First-principles data

Q: What does r²SCAN give for Ru at the Σ5(001) twist GB in fcc Ir (Ir-site substitution, solute areal density 1.35 nm⁻²)?
A: The nearest-neighbour Ru–Ir spacing (minimum) is 2.64 Å, the QTAIM (Bader) atomic charge of the Ru solute is 0.40 e and the extra boundary-normal displacement of the grains compared with the clean boundary (positive = expansion) is -0.01 Å.